compound & symmetry & system & method & average nearest-neighbor outward relaxation at the defect site [angstrom] & maximum change in position of a host atom [angstrom] \\
\hline
Hf8C2N3 & C2/m & neutral C vacancy, 26-atom cell & r²SCAN & 0.036 & 0.107 \\
Hf4NiSi & P4/mcc & neutral Hf vacancy, 24-atom cell & r²SCAN & -0.032 & 0.540 \\